First-principles data

Task: estimate the DFT (r2SCAN) result for a neutral P-site vacancy (V_{P}) in Nb4B2SnP (P-6m2) (32-atom host supercell, chemical potentials taken from the elemental phases).
Answer: energy of formation 3.78 eV

Q: What does MACE-MPA-0 (machine-learned potential) give for neutral interstitial K (K_{i}) in KCdSbCl6 (P312) (27-atom host supercell, chemical potentials taken from the elemental phases)?
A: The energy of formation is -1.82 eV.

Q: What does PET-OMat-S (machine-learned potential) give for a neutral Ni-site vacancy (V_{Ni}) in SrNiCu2 (R3m) (32-atom host supercell, chemical potentials taken from the elemental phases)?
A: The energy of formation is 0.60 eV.

Task: estimate the DFT (r2SCAN) result for a neutral P-on-Pd antisite (P_{Pd}) (site 1 of 3) in MgPd3P (P-1) (30-atom host supercell, chemical potentials taken from the elemental phases).
Answer: energy of formation 1.49 eV